Simulation summary

| compound | space group | system | theory | remark | result |
|---|---|---|---|---|---|
| silver aluminate | Pna2₁ | +1.5% uniaxial strain along [010] | PET-MAD-S 1.6+D3(BJ) (machine-learned potential) | - | energy relative to the unstrained structure 0.906 meV per atom; uniaxial normal stress (compression negative) 1.493 GPa |
| NbTe4 | P4/mcc | +0.75% biaxial strain in the (100) plane | MACE-MPA-0 (machine-learned potential) | - | energy relative to the unstrained structure 0.880 meV per atom; average of the two in-plane principal stresses (tension taken as positive) 0.631 GPa |
| Mn₃Sn₂ | Pnma | -1.5% biaxial strain in the (001) plane | PET-OMat-S (machine-learned potential) | - | energy relative to the unstrained structure 3.094 meV per atom; average of the two in-plane principal stresses (tension taken as positive) -1.917 GPa |
| PdCu₈ | I4/mmm | +2.4% uniaxial strain along [001], other dimensions held | GFN1-xTB (tight binding) | - | energy relative to the unstrained structure 2.418 meV per atom; uniaxial normal stress (compression negative) 2.259 GPa |
| sodium carbonate | P6₃/mmc | -1.5% biaxial strain in the (0001) plane | r2SCAN | - | energy relative to the unstrained structure 2.426 meV per atom; average of the two in-plane principal stresses (tension taken as positive) -2.189 GPa |
| TiAu₄ | Pnma | +1.5% biaxial strain in the (001) plane, other dimensions held | MACE-MPA-0 (machine-learned potential) | - | energy relative to the unstrained structure 7.580 meV per atom; average of the two in-plane principal stresses (tension taken as positive) 4.410 GPa |
| MgHfN₂ | P3m1 | -1% biaxial strain in the (11-20) plane | PBEsol | - | energy relative to the unstrained structure 2.951 meV per atom; average of the two in-plane principal stresses (tension taken as positive) -3.902 GPa |
| Fe₃Ni₇ | C2/m | +4.5% biaxial strain in the (001) plane | MEAM (force field) | - | energy relative to the unstrained structure 41.37 meV per atom; average of the two in-plane principal stresses (tension taken as positive) 12.32 GPa |
| CdZn₄Se₃Te₂ | Cm | +1.6% biaxial strain in the (001) plane, other dimensions held | PBEsol | - | energy relative to the unstrained structure 4.887 meV per atom; average of the two in-plane principal stresses (tension taken as positive) 1.853 GPa |
| La5Ag4Cd | P4/mmm | +1% biaxial strain in the (001) plane | r2SCAN | doubtful | energy relative to the unstrained structure 0.923 meV per atom |
| Pt₅LiAg₂ | I4/mmm | +3% biaxial strain in the (001) plane, other dimensions held | PET-MAD-S 1.6 (machine-learned potential) | - | energy relative to the unstrained structure 26.73 meV per atom; average of the two in-plane principal stresses (tension taken as positive) 8.554 GPa |
| titanium monoboride | Pnma | +4.5% uniaxial strain along [100] | SevenNet-l3i5 (machine-learned potential) | - | energy relative to the unstrained structure 17.59 meV per atom; uniaxial normal stress (compression negative) 11.66 GPa |
| Mg₈SeTe₇ | Fmm2 | +1.5% biaxial strain in the (100) plane | PET-OMat-S (machine-learned potential) | - | energy relative to the unstrained structure 2.695 meV per atom; average of the two in-plane principal stresses (tension taken as positive) 0.852 GPa |
| HfZr₂Pt₄Bi₄ | I4̄2m | +1.12% shear strain between [100] and [001] | HSE06 | - | energy relative to the unstrained structure 0.494 meV per atom; σ_shear 0.579 GPa |
| Ca2Al3Ga5 | Amm2 | +2% biaxial strain in the (010) plane | PBEsol | doubtful | energy relative to the unstrained structure 5.695 meV per atom |
| Cd₅HgS₃TeSe₂ | Cm | -2.4% biaxial strain in the (001) plane | PBEsol | - | energy relative to the unstrained structure 7.015 meV per atom; average of the two in-plane principal stresses (tension taken as positive) -1.619 GPa |